First-principles data

With HSE06, we obtain for ordered InAs0.875Sb0.125 (space group P-4m2) a calculated energy band gap of 0.3 eV.
Calculations on C6H6S4 (space group P21) with HSE06+D3 yield a calculated energy band gap of 2.3 eV.
Calculations on AlPb2TaO6 (space group I4/m) (with the lattice vectors of ScPb2TaO6) with HSE06 yield a calculated energy band gap of 3.7 eV.
With HSE06, we obtain for SrTiN2O8 (space group C2/c) (-3.6% biaxial strain in (100), no Poisson relaxation) a calculated energy band gap of 3.9 eV.
Calculations on Pb4Cd2Se3Te3 (space group Cm) (pressurized to 1.5 GPa) with TM yield a calculated energy band gap of 0.5 eV.
Calculations on zinc sulphide (space group P3m1) with PBEsol yield a calculated energy band gap of 2.1 eV. Measurements on ZnS (β, zincblende, F-43m) find a band gap of 3.84 eV.
Calculations on ordered Ge1.5Si1.5N4 (space group R3) (-1.5% (0001) biaxial strain) with HSE06 yield a calculated energy band gap of 4.8 eV.
Calculations on HfZr2SiC4 (space group P3m1) (at 5 GPa) with HSE06 yield a calculated energy band gap of 1.4 eV.
Calculations on magnesium aluminum oxide spinel (space group Fd-3m) (uniaxial ε_[111] = +1.5%, ε_⊥ = 0) with LDA yield a calculated energy band gap of 5.1 eV.
With HSE06, we obtain for Mo5Ir (space group Amm2) a calculated energy band gap of 0.0 eV.
Calculations on Sr3Zn4Si2 (space group C2/m) (+2.25% (001) biaxial strain) with r²SCAN yield a calculated energy band gap of 0.0 eV.
With HSE06, we obtain for TmAgTe2 (space group R-3m) a calculated energy band gap of 0.0 eV.